At the r²SCAN+rVV10//rev-vdW-DF2 level, solid Ta2(OiPr)8(OMe)2 (molecular solid, P-1, 1 f.u. per primitive cell) (remark: the same calculation in rev-vdW-DF2 missed its lab check on differences between like compounds; melting and decomposition are ignored; a very soft mode may overstate the entropy and pressure) shows a common logarithm of the equilibrium vapor pressure in Pa at 100 °C of -1.4 and a common logarithm of the equilibrium vapor pressure in Pa at 150 °C of 1.2.

According to r²SCAN-D4//rev-vdW-DF2, solid Re(C6H5O)(CO)3 (C6H5O has SMILES [O-]C=C1C=CC=C1) (P21/c phase, molecular solid, 4 formula units in each primitive cell) (remark: the same calculation in rev-vdW-DF2 missed its lab check on differences between like compounds; melting and decomposition are ignored; this method overstates metal-organics' vapor pressures, on average over tenfold) has a common logarithm of the equilibrium vapor pressure in Pa at 25 °C of -0.8, a common logarithm of the equilibrium vapor pressure in Pa at 50 °C of 0.5, a common logarithm of the equilibrium vapor pressure in Pa at 100 °C of 2.6, a common logarithm of the equilibrium vapor pressure in Pa at 150 °C of 4.2 and a T_sub(P_vap = 1 Torr) of 360 K.

According to r²SCAN+rVV10//rev-vdW-DF2, solid Pt2(CO)2Cl4 (molecular crystal, space group P42/m, 2 formula units per primitive cell) (remark: the same calculation in rev-vdW-DF2 missed its lab check on differences between like compounds; melting and decomposition are ignored) has a common logarithm of the equilibrium vapor pressure in Pa at -25 °C of -2.1, a common logarithm of the equilibrium vapor pressure in Pa at 25 °C of 1.0, a common logarithm of the equilibrium vapor pressure in Pa at 75 °C of 3.2 and a T_sub(P_vap = 1 Torr) of 321 K.

At the rev-vdW-DF2 level, solid Sn2(OiPr)2Cl2 (P21/c phase, molecular solid, 2 formula units in each primitive cell) (remark: this method missed its lab check on differences between like compounds; melting and decomposition are ignored; this method overstates metal-organics' vapor pressures, on average over tenfold; the molecule's bonding changes as it leaves the crystal; this functional's sublimation energies depend on the pseudopotentials) shows a common logarithm of the equilibrium vapor pressure in Pa at 125 °C of 0.3.

At the r²SCAN-D4//rev-vdW-DF2 level, solid Cr(C16H22Si2) (C16H22Si2 has SMILES C[Si](C)(c1ccccc1)[Si](C)(C)c1ccccc1) (molecular crystal, orthorhombic, sp. gr. Pnma, 4 f.u. per unit cell) (remark: the same calculation in rev-vdW-DF2 missed its lab check on differences between like compounds; melting and decomposition are ignored; this method overstates metal-organics' vapor pressures, on average over tenfold; a very soft mode may overstate the entropy and pressure) shows a common logarithm of the equilibrium vapor pressure in Pa at 25 °C of -1.9, a common logarithm of the equilibrium vapor pressure in Pa at 100 °C of 1.8, a common logarithm of the equilibrium vapor pressure in Pa at 150 °C of 3.6, a common logarithm of the equilibrium vapor pressure in Pa at 200 °C of 5.0 and a T_sub(P_vap = 1 Torr) of 380 K.

At the rev-vdW-DF2 level, solid Hf2(acac)2(OiPr)6 (hypothetical molecular solid isotypic with the zirconium analogue, P-1, Z(primitive) = 1) (remark: this method missed its lab check on differences between like compounds; melting and decomposition are ignored; this method overstates metal-organics' vapor pressures, on average over tenfold; this functional's sublimation energies depend on the pseudopotentials) shows a common logarithm of the equilibrium vapor pressure in Pa at 25 °C of -6.3, a common logarithm of the equilibrium vapor pressure in Pa at 100 °C of -0.5, a common logarithm of the equilibrium vapor pressure in Pa at 150 °C of 2.2, a common logarithm of the equilibrium vapor pressure in Pa at 200 °C of 4.3 and a T_sub(P_vap = 1 Torr) of 422 K.

According to rev-vdW-DF2, solid Ti(C9H27Si4)(NMe2)3 (C9H27Si4 has SMILES C[Si](C)(C)[Si-]([Si](C)(C)C)[Si](C)(C)C) (R3c molecular solid, 2 f.u. in each primitive cell, hypothetical packing borrowed from the analogous hafnium compound) (remark: this method missed its lab check on differences between like compounds; melting and decomposition are ignored; this method overstates metal-organics' vapor pressures, on average over tenfold; this functional's sublimation energies depend on the pseudopotentials) has a common logarithm of the equilibrium vapor pressure in Pa at 25 °C of -6.1, a common logarithm of the equilibrium vapor pressure in Pa at 150 °C of 0.8, a common logarithm of the equilibrium vapor pressure in Pa at 200 °C of 2.5, a common logarithm of the equilibrium vapor pressure in Pa at 250 °C of 3.9 and a T_sub(P_vap = 1 Torr) of 461 K.

At the r²SCAN-D4//rev-vdW-DF2 level, solid Mg(C2H12B2N)2(dme) (C2H12B2N has SMILES [BH3-][N+]([BH3-])(C)C) (molecular crystal, space group C2/c, 4 formula units per primitive cell) (remark: the same calculation in rev-vdW-DF2 missed its lab check on differences between like compounds; melting and decomposition are ignored; this method overstates metal-organics' vapor pressures, on average over tenfold) shows a common logarithm of the equilibrium vapor pressure in Pa at 25 °C of -2.7, a common logarithm of the equilibrium vapor pressure in Pa at 150 °C of 2.9, a common logarithm of the equilibrium vapor pressure in Pa at 200 °C of 4.3, a common logarithm of the equilibrium vapor pressure in Pa at 250 °C of 5.4 and a T_sub(P_vap = 1 Torr) of 401 K.

According to PBE0-D4//rev-vdW-DF2, solid Zr2(acac)2(OiPr)6 (molecular crystal, space group P-1, 1 formula unit per primitive cell) (remark: the same calculation in rev-vdW-DF2 missed its lab check on differences between like compounds; melting and decomposition are ignored; this method overstates metal-organics' vapor pressures, on average over tenfold; the volume may be wrong, to judge by measurements) has a common logarithm of the equilibrium vapor pressure in Pa at 25 °C of -0.9.

According to PBE0-D4//rev-vdW-DF2, solid Os(C14H15)(C5Me5) (C14H15 has SMILES Cc1c2c(c(C)[c-]3cccc13)CCC2) (molecular crystal, space group P-1, 2 formula units per primitive cell, hypothetical packing copied from the Ru analogue) (remark: the same calculation in rev-vdW-DF2 missed its lab check on differences between like compounds; melting and decomposition are ignored; this method overstates metal-organics' vapor pressures, on average over tenfold) has a common logarithm of the equilibrium vapor pressure in Pa at 25 °C of -2.4, a common logarithm of the equilibrium vapor pressure in Pa at 125 °C of 2.6, a common logarithm of the equilibrium vapor pressure in Pa at 175 °C of 4.3, a common logarithm of the equilibrium vapor pressure in Pa at 225 °C of 5.6 and a T_sub(P_vap = 1 Torr) of 385 K.

According to PBE0-D4//rev-vdW-DF2, solid Ga2(C5H4N)2(Me)4 (C5H4N has SMILES [c-]1ccccn1) (C2/c molecular crystal, primitive cell of 4 formula units, disorder represented by an ordered model) (remark: the same calculation in rev-vdW-DF2 missed its lab check on differences between like compounds; melting and decomposition are ignored; this method overstates metal-organics' vapor pressures, on average over tenfold) has a common logarithm of the equilibrium vapor pressure in Pa at 25 °C of -4.5, a common logarithm of the equilibrium vapor pressure in Pa at 100 °C of -0.2, a common logarithm of the equilibrium vapor pressure in Pa at 150 °C of 1.7, a common logarithm of the equilibrium vapor pressure in Pa at 200 °C of 3.3 and a T_sub(P_vap = 1 Torr) of 435 K.

According to r²SCAN-D4//rev-vdW-DF2, solid Fe(C6H6O)(CO)3 (C6H6O has SMILES C=c1ccoc1=C) (molecular crystal, space group P2/c, 4 formula units per primitive cell) (remark: the same calculation in rev-vdW-DF2 missed its lab check on differences between like compounds; melting and decomposition are ignored; this method overstates metal-organics' vapor pressures, on average over tenfold) has a common logarithm of the equilibrium vapor pressure in Pa at -25 °C of 0.7, a common logarithm of the equilibrium vapor pressure in Pa at 25 °C of 3.2, a common logarithm of the equilibrium vapor pressure in Pa at 75 °C of 5.0 and a T_sub(P_vap = 1 Torr) of 275 K.